First-principles data

CoF4Rb2 [I4/mmm], uniaxial ε_[110] = +2%, ε⊥ = 0 by PET-OMat-S (machine-learned potential) => energy relative to the unstrained cell 1.504 meV/atom, uniaxial stress, positive in tension 1.311 GPa
C12H4I4O2S4 [P-1], ε_biax = +1% in the (100) plane, all other strains zero by r2SCAN+rVV10 => energy relative to the unstrained cell 0.335 meV/atom, mean in-plane stress, positive in tension 0.316 GPa
GePb4S2Se3 [R-3m], ε_biax = -1.5% in the (11-20) plane, all other strains zero by SevenNet-l3i5 (machine-learned potential) => energy relative to the unstrained cell 4.674 meV/atom, mean in-plane stress, positive in tension -1.887 GPa
ScV2 [P6/mmm], under biaxial strain of +3% in the (0001) plane by CHGNet 0.3.0 (machine-learned potential) => energy relative to the unstrained cell 17.38 meV/atom, mean in-plane stress, positive in tension 4.132 GPa